Computed values

TASK on r2SCAN geometries gives α-phase Ga$_{2}$O$_{3}$ (space group R-3c) with 6.25% of the Ga atoms replaced by Hf (2.6×10²¹ cm⁻³) (periodic array of neutral dopants, at the undoped r2SCAN lattice, no spin-orbit coupling) (remark: the same calculation in HSE06 missed its lab check) an optical effective mass along c (undoped host with as many electrons in rigid bands) of 0.567 m_e and an optical effective mass perpendicular to c (undoped host with as many electrons in rigid bands) of 0.526 m_e. r2SCAN+rVV10 predicts that a Pca2_1 HfO$_{2}$ (100) slab in vacuum (6 cation layers) (polar axis c, with 1 × (3 O replaced by 2 N) on each face per 25 Å² cell) (remark: not checked against measurements; the k-mesh can miss a band edge) has an ionisation energy (mean of both faces) of 6.99 eV and an electron affinity (mean of both faces) of 3.48 eV. transition-state theory on RPBE//r2SCAN+rVV10 predicts that the ligand transfer F* + Zn(C2H5)2 → C2H5* + ZnF(C2H5), which hands C2H5 to a top La atom (originally bonded to 9 F) on LaF$_{3}$(0001) (1.33 nm² cell) (remark: r2SCAN+rVV10 missed its lab check on barriers; a lower path may exist; the barrier may be largely the molecule's release from another site; the products lie above the transition state) has a log10 of the rate of crossing the barrier in s⁻¹ (from the gas at 1 Torr, per free site, 150 °C) of -23.4, a log10 of the rate of crossing the barrier in s⁻¹ (from the gas at 1 Torr, per free site, 250 °C) of -18.8 and a log10 of the rate of crossing the barrier in s⁻¹ (from the gas at 1 Torr, per free site, 350 °C) of -15.7. transition-state theory on RPBE//r2SCAN+rVV10 predicts that the etch step (*C)CH3 + H(g) → *C• + CH4(g) (H• breaking the last C-C back bond; once the site has reacted with 2 H2) on C(100)-(2×1):H diamond, singly H-terminated dimer atoms (1.01 nm² cell) (remark: r2SCAN+rVV10 missed its lab check on barriers; semilocal DFT tends to lower or remove radicals' barriers) has a log10 of the rate of crossing the barrier in s⁻¹ (from the gas at 1 Torr, per free site, 25 °C) of -1.2, a log10 of the rate of crossing the barrier in s⁻¹ (from the gas at 1 Torr, per free site, 250 °C) of 1.7 and a log10 of the rate of crossing the barrier in s⁻¹ (from the gas at 1 Torr, per free site, 600 °C) of 3.3. PBEsol ΔSCF on r2SCAN+rVV10 geometries predicts that an F atom (bonded to In of the surface) of reacted ClF3 (split into ClF2 (on In and O) and F (on In)) on clean (111) facet of bixbyite-structured In$_{2}$O$_{3}$ (coverage 0.56 per nm²) (remark: its lab check passed, but had no case like this; other products may be lower) has a core-level F 1s binding energy (from the vacuum level of the adsorbate-free surface, calibrated to one measured line) of 688.98 eV. r2SCAN on HSE06 geometries predicts that a defect pair of a native N interstitial and a Sc-for-Al substitution in aluminum nitride (charge +1, spin 1, about Cs symmetry) has a net spin on all the Al atoms of 0.12 electrons, a net spin on all the N atoms of 1.82 electrons and a net spin on all the Sc atoms of 0.06 electrons. binary-encounter-Bethe (BEB) theory on Hartree-Fock orbitals with an ωB97M-V threshold predicts that gaseous BiI (name: bismuth monoiodide) (remark: this method missed its lab check) has a peak total electron-impact ionization cross section of 11.1 Å². LAK on r2SCAN geometries predicts that a Ga atom (bonded to 4 O at 1.84 to 1.92 Å) (the lower in coupling of 2 such) in amorphous In-Ga-Zn oxide (In:Ga:Zn = 2:3:1) (defect-free, quenched sample 7) (remark: such values missed their lab check; a learned potential made the glass) has a quadrupole coupling C_Q of ⁷¹Ga of -15.2 MHz.